Simulation summary

When the (110) surface of MgAuCd (F-43m, no. 216) is calculated with DFT (PBEsol), the surface energy is 0.79 J/m². When the (10-2) surface of Y9Co8Al7 (Pm, no. 6) is calculated with DFT (r2SCAN), the surface energy is 1.21 J/m².